Relaxed structures from a DFT study of Be on Al's site next to S on N's site in AlN (P63mc)

They can include metastable forms, forms that only their symmetry keeps from distorting, and reference structures, such as a clean host or a free molecule. Many lattices were held, and may come from another functional. Learned potentials proposed many of the starting structures, and made any amorphous part.

A supercell with the defect (79 Al, 1 Be, 79 N and 1 S atoms, charge +1, net moment 1 μB), relaxed in HSE06:
160
Lattice="-12.4285 0 0 6.2142 -5.3817 9.9579 -1.5536 13.4542 0" pbc="T T T"
Al -6.178 1.79 0.002
Al -3.144 1.791 0.002
Al -10.875 4.486 0.013
Al -7.743 4.518 -0.001
Al -4.662 4.487 0.001
Al -1.578 4.518 0.003
Al -12.428 7.163 0.002
Al -6.209 7.187 0.004
Al -7.771 9.865 0.002
Al -4.658 9.869 0.002
Al -9.102 1.912 0.1
Al -0.22 1.912 0.102
N -7.771 -0.892 1.892
N -4.661 -0.892 1.893
N -1.55 -0.89 1.893
N -6.212 1.792 1.902
N -3.109 1.793 1.903
N -10.875 4.483 1.912
N -7.762 4.488 1.897
N -4.66 4.479 1.898
N -1.559 4.492 1.903
N -9.323 7.168 1.896
N -6.211 7.179 1.91
N -3.107 7.172 1.895
N -0.001 7.171 1.903
N -10.874 9.857 1.897
N -7.769 9.865 1.909
N -4.66 9.868 1.909
N -1.554 9.857 1.897
N -9.288 1.827 1.951
N -0.034 1.829 1.952
N -10.875 -0.885 2.13
Al -7.748 0.891 2.521
Al -4.66 0.896 2.496
Al -1.573 0.892 2.523
Al -10.875 0.972 2.509
Al -9.313 3.624 2.525
Al -6.211 3.587 2.491
Al -3.108 3.588 2.494
Al -0.01 3.626 2.529
Al -10.876 6.283 2.495
Al -7.769 6.28 2.481
Al -4.654 6.272 2.479
Al -1.557 6.284 2.496
Al -9.322 8.957 2.48
Al -6.213 8.972 2.491
Al -3.106 8.959 2.48
Al 0 8.963 2.491
Al -10.824 11.629 2.498
Al -1.604 11.629 2.499
Al -7.764 11.667 2.473
Al -4.664 11.669 2.474
N -9.319 -1.795 4.394
N -6.217 -1.781 4.374
N -3.104 -1.78 4.374
N -0.003 -1.795 4.394
N -7.765 0.897 4.407
N -4.66 0.896 4.394
N -1.556 0.897 4.409
N 1.552 0.911 4.4
N -9.324 3.596 4.41
N -6.215 3.584 4.389
N -3.103 3.583 4.392
N -0.001 3.6 4.414
N -7.779 6.269 4.376
N -4.648 6.266 4.375
N -1.554 6.279 4.396
N 1.553 6.28 4.396
N -9.332 8.964 4.378
N -6.214 8.969 4.416
N -3.097 8.964 4.378
N 0 8.966 4.39
Al -6.213 7.137 4.923
Al -7.796 9.883 4.932
Al -4.632 9.883 4.932
Al -7.766 -0.894 4.988
Al -4.661 -0.897 4.976
Al -1.556 -0.892 4.989
Al 1.553 -0.892 4.979
Al -9.317 1.801 4.992
Al -6.209 1.793 4.987
Al -3.111 1.794 4.991
Al -0.006 1.804 4.994
Al -7.765 4.48 4.983
Al -4.657 4.474 4.974
Al -1.56 4.489 4.994
Al 1.553 4.493 5
Al -9.322 7.173 4.977
Al -3.107 7.172 4.976
Al -0.001 7.172 4.984
Al -1.549 9.859 4.979
Al 1.548 9.859 4.978
N -6.236 -3.578 6.835
N -3.085 -3.577 6.835
N -6.214 7.131 6.816
N 0.002 -3.588 6.875
N 3.105 -3.588 6.875
N -7.77 -0.9 6.883
N -4.661 -0.908 6.881
N -1.551 -0.898 6.885
N 1.553 -0.896 6.878
N -6.212 1.783 6.882
N -3.108 1.787 6.887
N 0.001 1.797 6.888
N 3.105 1.791 6.886
N -7.766 4.47 6.878
N -4.659 4.468 6.872
N -1.557 4.484 6.89
N 1.555 4.487 6.893
N -9.315 7.175 6.885
N -3.113 7.174 6.884
N -0.001 7.171 6.886
Al -6.214 8.955 7.149
Al -4.658 6.256 7.449
Al -6.218 -1.793 7.463
Al -3.103 -1.793 7.463
Al 0.003 -1.795 7.468
Al 3.104 -1.795 7.468
Al -7.769 0.897 7.468
Al -4.66 0.89 7.472
Al -1.551 0.9 7.47
Al 1.552 0.897 7.473
Al -6.212 3.575 7.468
Al -3.106 3.581 7.473
Al 0 3.592 7.477
Al 3.105 3.584 7.473
Al -7.769 6.258 7.451
Al -1.556 6.276 7.475
Al 1.555 6.279 7.477
Al -3.1 8.97 7.46
Al 0 8.966 7.462
Al 3.101 8.971 7.46
S -4.661 -4.642 9.44
N -1.51 -4.483 9.365
N 1.553 -4.493 9.36
N 4.618 -4.481 9.366
N -6.235 -1.767 9.371
N -3.087 -1.767 9.371
N 0.003 -1.797 9.371
N 3.104 -1.796 9.372
N -4.66 0.887 9.372
N -1.545 0.911 9.37
N 1.55 0.896 9.373
N 4.654 0.907 9.366
N -6.213 3.565 9.368
N -3.104 3.578 9.373
N 0.001 3.596 9.377
N 3.101 3.582 9.373
N -7.732 6.234 9.365
N -4.696 6.233 9.364
N -1.57 6.279 9.376
N 1.57 6.283 9.377
Be -6.213 6.78 9.622
Al -3.144 7.167 9.949
Al -3.107 1.788 9.956
Al 3.101 1.795 9.955
Al -4.662 4.453 9.954
Al 4.663 4.453 9.954
Al -0.001 7.17 9.951
Al 3.145 7.169 9.95
